Simulation summary

* monoclinic Ag₂Sn₂Te₃ in P2₁/c: r2SCAN+rVV10 DOS at the Fermi level 0.050 per eV per atom